First-principles data

rhombohedral Zr$_{6}$Ta$_{2}$NbC$_{2}$N$_{7}$ (01$\bar{1}$2) in R3m / r2SCAN meta-GGA / surface energy: 2.16 J/m²
monoclinic Zr$_{2}$TiO$_{6}$ (zirconium titanium oxide) in C2/c, (421) face / r2SCAN meta-GGA / surface energy: 0.91 J/m²
tetradymite (Bi2Te2S) in R-3m, (0001) surface / r²SCAN+D4 / surface energy: 0.12 J/m²
rhombohedral Cs-Au-Bi compound Cs$_{3}$Au$_{3}$Bi$_{2}$ (0001) in R$\bar{3}$m / r2SCAN meta-GGA / surface energy: 0.13 J/m²
tetragonal SrMn$_{2}$Co$_{2}$Ge$_{3}$ (strontium manganese cobalt germanide) in P4mm, (101) face / r2SCAN meta-GGA / surface energy: 0.82 J/m²
trigonal Cr-Mn compound Cr$_{2}$Mn (10$\bar{1}$2) in P$\bar{3}$m1 / r²SCAN+rVV10 / surface energy: 2.27 J/m²
Fe5Co2 in R-3m, (21-37) surface / r2SCAN meta-GGA / surface energy: 2.86 J/m²
orthorhombic CoTe$_{2}$ (101) / r2SCAN meta-GGA / surface energy: 0.39 J/m²
orthorhombic B$_{2}$O$_{3}$ (310) in Cmc2$_{1}$ / r2SCAN meta-GGA / surface energy: 0.70 J/m² [experiment: B2O3 (phase not stated): mean surface energy = 0.096 J/m² (solid)]
rhombohedral AgSbSe$_{2}$ (11$\bar{2}$3) in R$\bar{3}$m / r²SCAN+D4 (remark: perhaps lowered by a distortion) / surface energy: 0.44 J/m²
tetragonal MoFe$_{3}$Al$_{6}$Si$_{2}$ (molybdenum iron aluminum silicide) in P4/nmm, (110) face / GGA-PBEsol / surface energy: 1.90 J/m²
hexagonal NbMn$_{2}$AlC$_{2}$ (niobium manganese aluminum carbide) in P6$_{3}$/mmc, (10$\bar{1}$0) face / GGA-PBEsol / surface energy: 2.11 J/m²
tetragonal Ca-Ni-Pd compound CaNiPd$_{2}$ (111) in P4/mmm / GGA-PBEsol / surface energy: 0.86 J/m²
cubic Ta-Nb-Mn-Sn compound TaNb$_{7}$Mn$_{16}$Sn$_{8}$ (111) in Fm$\bar{3}$m / r2SCAN meta-GGA / surface energy: 1.63 J/m²
tetragonal Be$_{2}$SiSe$_{4}$ (103) in I$\bar{4}$ / r²SCAN+rVV10 (remark: may be polar) / surface energy: 0.74 J/m²
NiIrSbO6 in P42nm, (101) surface / r²SCAN+U / surface energy: 1.59 J/m²
NiAs-type MnO in P63/mmc, (10-11) surface / r²SCAN+U / surface energy: 1.12 J/m²
tetragonal Fe$_{2}$RuGe$_{7}$ (iron ruthenium germanide) in I4/mmm, (310) face / r2SCAN meta-GGA / surface energy: 1.13 J/m²
tetragonal Fe-Zn-Al compound Fe$_{2}$ZnAl$_{3}$ (102) in I4$_{1}$22 / r2SCAN meta-GGA / surface energy: 1.74 J/m²
Sc6Ni8Ir8Si7 in Fm-3m, (110) surface, no spin / r2SCAN meta-GGA / surface energy: 1.79 J/m²
triclinic LiAgSn$_{2}$F$_{10}$·2H$_{2}$O (101) in P1 / r2SCAN meta-GGA (remark: perhaps lowered by a distortion) / surface energy: 0.16 J/m²
Au3AsSe4 in I-42m, (001) surface / r²SCAN+D4 / surface energy: 0.11 J/m²
hexagonal ScTiFe$_{3}$Si (scandium titanium iron silicide) in P6$_{3}$mc, (20$\bar{2}$3) face / r2SCAN meta-GGA / surface energy: 2.38 J/m²
rhombohedral Cs$_{12}$BaI$_{14}$ (cesium barium iodide) in R$\bar{3}$, (10$\bar{1}$0) face / r2SCAN meta-GGA / surface energy: 0.13 J/m²